{"compound": "In2Cu3(0001)", "space_group": "P-3m1, #164", "system": "16.1 Å slab", "method": "r²SCAN", "D(E) averaged from about 0.2 eV below to about 0.2 eV above E_F [states/eV per atom]": 0.341}
{"compound": "TlCaBr3", "space_group": "P21/m, #11", "system": "isolated sheet, 1 monolayer", "method": "rVV10", "cleavage energy [J/m²]": 0.31}